First-principles data

HSE06 hybrid DFT run on β-gallium sesquioxide (space group #12), lithium-on-gallium substitution next to a calcium-on-gallium substitution (Li_Ga–Ca_Ga), ground-state configuration in each charge state (remark: not checked against measurements) finished: relaxation volume (charge 0) = 14.4 Å³
r2SCAN+rVV10 run on a single C adatom on W(211) (remark: this method missed its lab check on barriers; the program warned about an electronic state; the slab's magnetism may be an artefact) finished: hopping diffusion barrier in the easiest direction = 0.810 eV, hopping diffusion barrier in the second easiest direction = 1.030 eV
ωB97M-V//r2SCAN+rVV10 run on SnF4(001), reaction Sn(C2H5)* + F* + Zn(C2H5)2(g) → Sn(C2H5)2* + ZnF(C2H5)(g) at a top Sn atom (originally bonded to 6 F), 1.65 nm² cell (remark: not checked against measurements; a state may be metastable) finished: reaction energy of the ligand's uptake = 0.60 eV
B3LYP-D4/C-PCM run on second TS of hydrolytic In–P bond scission by H2O in aqueous In(OH)2(H2O)-PH2 (a molecular model of InP), 4 further explicit waters, in pure water, hydrolysis; at this point: In-P breaks finished: In-P distance (bond to the leaving group) = 3.519 Å, magnitude of the imaginary frequency = 37 cm-1